crystal  space group  case  method  share of the density of states projected onto magnetic ions at the poorer gap edge in dynamical mean-field theory (0 if there is no gap or a wide band sets it) [%]
yttrium cobalt boride YCo$_{3}$B$_{2}$  P6/mmm  double counting: fixed, kelvin: 600  r2SCAN+DMFT at 600 K with a fixed double counting  0.00
L12 PtFe$_{3}$  -  double counting: fixed, kelvin: 600  r2SCAN+DMFT at 600 K with a fixed double counting  0.00
intermetallic HfTaCo$_{5}$Ni  Immm  double counting: fixed, kelvin: 600  r2SCAN+DMFT at 600 K with a fixed double counting  0.00
manganese rhodium telluride Mn$_{4}$Rh$_{3}$Te$_{4}$  P$\bar{4}$3m  double counting: fixed, kelvin: 600  r2SCAN+DMFT at 600 K with a fixed double counting  0.00
Lu2FeIr5B2  P4/mbm  double counting: fixed, kelvin: 600  r2SCAN+DMFT at 600 K with a fixed double counting  0.00
silver copper oxide AgCu$_{2}$O$_{4}$  C2/m  double counting: following, kelvin: 600  r2SCAN+DMFT at 600 K  0.00
nickel dinitrate (Ni(NO$_{3}$)$_{2}$)  I4$_{1}$/a  double counting: following, kelvin: 600  r2SCAN+DMFT at 600 K  1
Mn2ZnB2  Cmmm  double counting: fixed, kelvin: 600  r2SCAN+DMFT at 600 K with a fixed double counting  0.00
iron aluminum boride Fe$_{2}$AlB$_{2}$  P4/mbm  double counting: fixed, kelvin: 600  r2SCAN+DMFT at 600 K with a fixed double counting  0.00
FeCo4Al3  Im-3m  double counting: fixed, kelvin: 600  r2SCAN+DMFT at 600 K with a fixed double counting  0.00
V$_{3}$As$_{2}$O$_{9}$  P4bm  double counting: following, kelvin: 600  r2SCAN+DMFT at 600 K  80
Mn$_{2}$AsTe  I$\bar{4}$2d  double counting: fixed, kelvin: 600  r2SCAN+DMFT at 600 K with a fixed double counting  0.00
Fe2GaB2  Cmmm  double counting: fixed, kelvin: 600  r2SCAN+DMFT at 600 K with a fixed double counting  0.00